Calculated properties

Within r2SCAN+rVV10, Hf3Ge(001) (P42/n) is found to have an E_vac − EF of 4.28 eV.
Within DFT (r2SCAN), Ga2Zn2O5 (R3m) is found to have a theoretical density of 5.91 g/cc, a decomposition energy ΔEd (compound minus competing phases) of 89 meV atom⁻¹ and a cohesive energy of 4.34 eV/atom.